Computed values

## C14H10BrN3 (Cc)
r2SCAN+rVV10 results
formation energy per atom: 0.08 eV per atom

## LiCa2NpSe4 (P2/m)
r2SCAN+rVV10 results
formation energy per atom: -1.99 eV per atom

## Sc5RhPt4 (P4/mmm)
r2SCAN results
formation energy per atom: -1.25 eV per atom

## TlSr2PuBr8 (P2/m)
r2SCAN+U results
formation energy per atom: -2.00 eV per atom